{"formula": "CsHg(100) surface", "sg": "P-1", "xc": "DFT (r2SCAN)", "adsorption energy of whole H2O in r2SCAN [eV]": -0.57}
{"formula": "ScFeP", "sg": "Pnma", "case": "compare: mixture", "xc": "DFT (PBEsol)", "volume in PBEsol [Å³ per atom]": 13.25, "formation energy in PBEsol [eV per atom]": -1.164, "largest moment on an atom in PBEsol [μB]": 0.00}